Simulation summary

Q: What does PBEsol ΔSCF on r2SCAN+rVV10 geometries give for a surface Si atom (bonded to H and 3 N; 0.3 Å below the adsorbate-free surface's top heavy atom) beside intact adsorbed SiHMe3 on bare β-Si3N4(0001) (coverage 0.67 per nm²) (remark: its lab check passed, but had no case like this; the surface is metastable, as it has a lower form; at best metastable, as a reacted form is lower)?
A: The core-level Si 2p3/2 binding energy (from the vacuum level of the adsorbate-free surface, calibrated to one measured line) is 106.78 eV and the core-level Si 2p3/2 binding-energy shift (relative to the substrate's own line) is 0.06 eV.